rock-salt ZnO co-doped with 4.17 at.% Li and 4.17 at.% In (cation basis), 0 GPa, Zn₄₄Li₂In₂O₄₈ quasirandom supercell, single configuration / PBEsol (remark: the same calculation in r2SCAN+rVV10 missed its lab check) / energy relative to the wurtzite phase: 187.5 meV per formula unit
halite-type Al₀.₇₅Sc₀.₂₅N with gadolinium replacing 8.33% of the host cations, 0 GPa, Al₃₂Sc₁₂Gd₄N₄₈ quasirandom supercell, single configuration / HSE06 on r2SCAN+rVV10 geometries (remark: the same calculation in r2SCAN+rVV10 missed its lab check) / energy relative to the wurtzite phase: 229.2 meV per formula unit
In-doped layered hexagonal Ga₀.₇₅Sc₀.₂₅N (2.08% of cation sites, layers held flat), 0 GPa, Ga₃₅Sc₁₂InN₄₈ quasirandom supercell, single configuration / r²SCAN (remark: not checked against measurements) / energy relative to the wurtzite phase: 278.6 meV per formula unit
rock salt AlN with Mg on 33.3% of the cation sites and V on 16.7% of the cation sites, stress-free, one quasi-random Al24Mg16V8N48 cell / r2SCAN+rVV10 (remark: this method missed its lab check) / energy relative to the wurtzite phase: 46.1 meV per formula unit
halite-type Ga₀.₇₅Sc₀.₂₅N with indium replacing 12.5% of the host cations, 0 GPa, Ga₃₀Sc₁₂In₆N₄₈ quasirandom supercell, single configuration / LDA (remark: the same calculation in r2SCAN+rVV10 missed its lab check) / energy relative to the wurtzite phase: 418.1 meV per formula unit
B1-phase Al₀.₇₅Sc₀.₂₅N with Ge occupying 6.25% of the cation sites and 2.08% of the cation sites vacant for charge compensation, 0 GPa, Al₃₂Sc₁₂Ge₃N₄₈ quasirandom supercell, single configuration / LDA (remark: the same calculation in r2SCAN+rVV10 missed its lab check) / energy relative to the wurtzite phase: 77.3 meV per formula unit
rock-salt GaN co-doped with 4.17 at.% Ca and 4.17 at.% Si (cation basis), 0 GPa, Ga₄₄Ca₂Si₂N₄₈ quasirandom supercell, single configuration / HSE06 on r2SCAN+rVV10 geometries (remark: the same calculation in r2SCAN+rVV10 missed its lab check) / energy relative to the wurtzite phase: 883.6 meV per formula unit
sphalerite-structure ZnO:Mg (50 at.% of cations), 0 GPa, Zn₂₄Mg₂₄O₄₈ quasirandom supercell, single configuration / r2SCAN+rVV10 (remark: not checked against measurements) / energy relative to the wurtzite phase: 36.1 meV per formula unit
sphalerite-structure AlN:B (2.08 at.% of cations), 0 GPa, Al₄₇BN₄₈ quasirandom supercell, single configuration / r²SCAN (remark: not checked against measurements) / energy relative to the wurtzite phase: 47.4 meV per formula unit
GaN with dual cation substitution by Zn (8.33%) and Si (8.33%) in the layered-hexagonal (h-BN-type) phase, layers held planar, 0 GPa, Ga₄₀Zn₄Si₄N₄₈ quasirandom supercell, single configuration / r²SCAN (remark: not checked against measurements) / energy relative to the wurtzite phase: 468.3 meV per formula unit
Li+Ga co-substituted ZnO in the zinc blende structure (cation site fractions: Li 4.17%, Ga 4.17%), 0 GPa, Zn₄₄Li₂Ga₂O₄₈ quasirandom supercell, single configuration / PBEsol (remark: not checked against measurements) / energy relative to the wurtzite phase: 21.2 meV per formula unit
sphalerite-structure ZnO:Mg (66.7 at.% of cations), 0 GPa, Mg₃₂Zn₁₆O₄₈ quasirandom supercell, single configuration / r2SCAN+rVV10 (remark: not checked against measurements) / energy relative to the wurtzite phase: 46.3 meV per formula unit
Sc-alloyed AlN in the layered hexagonal phase (layers held flat, 33.3% Sc on cation sites, ordered in full columns along c), supercell of Al₃₂Sc₁₆N₄₈, σ_ij = 0 for all components / HSE06 on r2SCAN+rVV10 geometries (remark: not checked against measurements) / energy relative to the wurtzite phase: 104.1 meV per formula unit
rock salt AlN with Zn on 25% of the cation sites and Si on 25% of the cation sites, stress-free, one quasi-random Al24Zn12Si12N48 cell / LDA (remark: the same calculation in r2SCAN+rVV10 missed its lab check) / energy relative to the wurtzite phase: 466.7 meV per formula unit
rock salt Al0.67Sc0.33N with Mg on 6.25% of the cation sites and compensating vacancies on 2.08% of the N sites, stress-free, one quasi-random Al29Sc16Mg3N47 cell / r²SCAN (remark: the same calculation in r2SCAN+rVV10 missed its lab check) / energy relative to the wurtzite phase: 100.0 meV per formula unit
B1-phase Al₀.₆₇Sc₀.₃₃N with Ti occupying 6.25% of the cation sites and 2.08% of the cation sites vacant for charge compensation, 0 GPa, Al₂₈Sc₁₆Ti₃N₄₈ quasirandom supercell, single configuration / r2SCAN+rVV10 (remark: this method missed its lab check) / energy relative to the wurtzite phase: 42.8 meV per formula unit
layered hexagonal (held flat) AlN, stress-free / PBEsol (remark: not checked against measurements) / energy relative to the wurtzite phase: 184.7 meV per formula unit
Be-doped layered hexagonal ZnO (4.17% of cation sites, layers held flat), 0 GPa, Zn₄₆Be₂O₄₈ quasirandom supercell, single configuration / HSE06 on r2SCAN+rVV10 geometries (remark: not checked against measurements) / energy relative to the wurtzite phase: 147.4 meV per formula unit
Al₀.₆₇Sc₀.₃₃N with dual cation substitution by Ca (2.08%) and Hf (2.08%) in the layered-hexagonal (h-BN-type) phase, layers held planar, 0 GPa, Al₃₀Sc₁₆HfCaN₄₈ quasirandom supercell, single configuration / PBEsol (remark: not checked against measurements) / energy relative to the wurtzite phase: 36.5 meV per formula unit
rock salt GaN with Mg on 33.3% of the cation sites and Nb on 16.7% of the cation sites, stress-free, one quasi-random Ga24Mg16Nb8N48 cell / HSE06 on r2SCAN+rVV10 geometries (remark: the same calculation in r2SCAN+rVV10 missed its lab check) / energy relative to the wurtzite phase: 276.4 meV per formula unit
sphalerite-structure GaN:Dy (25 at.% of cations), 0 GPa, Ga₃₆Dy₁₂N₄₈ quasirandom supercell, single configuration / PBEsol (remark: not checked against measurements) / energy relative to the wurtzite phase: 67.6 meV per formula unit
rock salt GaN with Mg on 12.5% of the cation sites and Zr on 12.5% of the cation sites, stress-free, one quasi-random Ga36Mg6Zr6N48 cell / HSE06 on r2SCAN+rVV10 geometries (remark: the same calculation in r2SCAN+rVV10 missed its lab check) / energy relative to the wurtzite phase: 554.3 meV per formula unit
Ca+Zr co-substituted AlN in the zinc blende structure (cation site fractions: Ca 25%, Zr 25%), 0 GPa, Al₂₄Ca₁₂Zr₁₂N₄₈ quasirandom supercell, single configuration / PBEsol (remark: not checked against measurements) / energy relative to the wurtzite phase: 138.5 meV per formula unit
halite-type GaN with erbium replacing 25% of the host cations, 0 GPa, Ga₃₆Er₁₂N₄₈ quasirandom supercell, single configuration / r2SCAN+rVV10 (remark: this method missed its lab check) / energy relative to the wurtzite phase: 526.5 meV per formula unit